First-principles data

Calculations on MoIr₂ [Cmcm, orthorhombic] with PBEsol yield a mean atomic volume of 14.3 A^3/atom.
Calculations on V₂ZnN [P6₃/mmc, hexagonal] with PBEsol yield a lowest zone-center optical phonon frequency (negative if imaginary) of 88.21 cm-1.
Calculations on a neutral Pd vacancy (next to 4 Mg and 8 Pd) in MgTaPd6 [P4/mmm] (32-atom cell) with HSE06 yield a density of states N(E) averaged over approximately E_F ± 0.4 eV of 0.219 states/eV per atom.
With r2SCAN, we obtain for Mg2AsSb3 [Cmc21] a median photon energy hν for optical transitions of 2.103 eV.
Calculations on a neutral B vacancy (site 3 of 3) in congolite (Fe₃B₇O₁₃Cl) (48 atoms per supercell) with B1WC yield a calculated largest energy gap near the Fermi level of 1.277 eV, a calculated energy gap between occupied and unoccupied states of 0.935 eV, a total spin moment m_s of the cell of 27 μ_B and a largest atomic spin magnetic moment of 4.055 μ_B.
Calculations on a neutral Ge vacancy (site 1 of 4) in SnGe [R3m] (32-atom cell) with r2SCAN yield a density of states N(E) averaged over approximately E_F ± 0.4 eV of 0.164 states/eV per atom.
With HSE06, we obtain for a neutral S vacancy in Hg₃ZnS₂Se₂ [Cmm2, orthorhombic] (32 atoms per supercell) a calculated largest energy gap near the Fermi level of 1.497 eV and a calculated energy gap between occupied and unoccupied states of 1.497 eV.
Calculations on FrICl₂ [R3̄m, rhombohedral] with HSE06 yield a unit-cell parameter a of 6.587 angstrom, a c-axis lattice parameter of 12.53 angstrom, a D_calc of 4.453 g cm⁻³, a mean NN distance of 2.836 angstrom and a minimum interatomic distance of 2.541 angstrom.
With OFR2, we obtain for MgHfAl₂ [P4/mmm, tetragonal] a density of states N(E) averaged over approximately E_F ± 0.4 eV of 0.333 states/eV per atom.
With HSE06, we obtain for a neutral Gd vacancy in GdBiO₃ [Cm, monoclinic] (30-atom supercell, referenced to the pure elements) (remark: doubtful: it includes the strain energy of another functional's geometry) a ΔE_f of 11.93 eV.
With PBEsol+DMFT, we obtain for the SrFeCoSi₂ (100) surface [I4̄m2, tetragonal] (d_slab = 7.9 Å) a largest long-lived d-shell local moment in the paramagnetic state of 1.477 μ_B and a largest instantaneous d-shell magnetic moment of 2.029 μ_B.
Calculations on Mo₅B₂P [Fmmm, orthorhombic] with r2SCAN yield a density of states N(E) averaged over approximately E_F ± 0.4 eV of 0.614 states/eV per atom.